Crystal & Symmetry & System & Method & Remark & ⁹¹Zr anisotropic hyperfine coupling constant b (A∥ = a + 2b) [MHz] \\
\hline
monoclinic HZO (HfZrO4) & Pc, No. 7 & C_O defect, polar orthorhombic phase, Hf and Zr in alternate (001) planes, charge +3, spin 1/2, on the O site with 2 Hf and 2 Zr at a mean 2.19 Å, about C1 symmetry, nucleus: Zr with 6 O at 2.06 to 2.19 Å and 1 C at 2.32 Å, 2.32 Å from the atom with the most spin & DD-PBE0 on HSE06 geometries & the isotropic part lacks core polarization & -5.82 \\
monoclinic ZrO2 & P21/c & interstitial N, charge 0, spin 1/2, about C1 symmetry, nucleus: Zr with 7 O at 2.10 to 2.32 Å and 1 N at 2.20 Å, 2.2 Å from the atom with the most spin & HSE06 & this charge is never the stable one; the isotropic part lacks core polarization & -0.85 \\
baddeleyite-type hafnia & - & Zr_Hf defect, charge -1, spin 1/2, about C1 symmetry, nucleus: Zr with 7 O at 2.11 to 2.30 Å, part of the defect and with the most spin & HSE06 & hardly checked against measurements for such a metal; the orbital term is left out, and may be large; the isotropic part lacks core polarization & -13.5 \\